Computed values

Pt5GeP [P4/mmm, no. 123], keeping the Pt5SnP lattice; r2SCAN+rVV10; density of states N(E) averaged over approximately EF ± 0.2 eV: 0.435 states/eV per atom
SrCu2Ga2 [P4/nmm]; DFT-PBEsol; density of states N(E) averaged over approximately EF ± 0.2 eV: 0.461 states/eV per atom
Mn3Al2Si [Cmmm, no. 65]; DFT (r2SCAN) (remark: doubtful: it relaxed to a cell whose proportions differ from the given one's by over 8%); density of states N(E) averaged over approximately EF ± 0.2 eV: 0.419 states/eV per atom; spin polarisation of the electronic states near the Fermi level: -33.14 %; largest on-site spin moment: 2.658 μB; orbital magnetic moment μL of the most magnetic species: 0.017 μB
CaLi [Pm-3m, no. 221]; DFT (LDA); density of states N(E) averaged over approximately EF ± 0.2 eV: 1.004 states/eV per atom; Fermi velocity averaged over the Fermi surface: 4.754 10⁵ m/s
WRu2Co [R-3m, no. 166], keeping the WMo2Co lattice; DFT-PBEsol; density of states N(E) averaged over approximately EF ± 0.2 eV: 1.222 states/eV per atom; Fermi velocity averaged over the Fermi surface: 3.486 10⁵ m/s; spin polarisation of the electronic states near the Fermi level: -29.68 %; largest on-site spin moment: 1.856 μB
NiSi [Pmmn, no. 59]; r2SCAN+rVV10; density of states N(E) averaged over approximately EF ± 0.2 eV: 0.256 states/eV per atom; Fermi velocity averaged over the Fermi surface: 6.188 10⁵ m/s
Mg2Y6N [Fm-3m, no. 225], -2.4% biaxial strain in (001), no Poisson relaxation; hybrid DFT (HSE06); density of states N(E) averaged over approximately EF ± 0.2 eV: 0.527 states/eV per atom; energy difference ΔE with respect to the unstrained lattice: 12.76 meV per atom; average in-plane stress (σxx + σyy)/2 (tensile > 0): -3.360 GPa
Ag4Au5Zn [P2/m, no. 10]; r2SCAN+SOC; density of states N(E) averaged over approximately EF ± 0.2 eV: 0.269 states/eV per atom
NiAuCu3In [P3m1, no. 156]; DFT (r2SCAN); density of states N(E) averaged over approximately EF ± 0.2 eV: 0.407 states/eV per atom
Ti4N [Cmce, no. 64]; DFT (r2SCAN); density of states N(E) averaged over approximately EF ± 0.2 eV: 0.595 states/eV per atom
ZrAu3 [Pmmn], +3% biaxial strain in the (010) plane; WC; density of states N(E) averaged over approximately EF ± 0.2 eV: 0.537 states/eV per atom
PuIr3B2 [P6/mmm, no. 191], ε_biax = +0.8% in the (0001) plane; MGGAC; density of states N(E) averaged over approximately EF ± 0.2 eV: 0.292 states/eV per atom; spin polarisation of the electronic states near the Fermi level: 63.40 %; largest on-site spin moment: 5.285 μB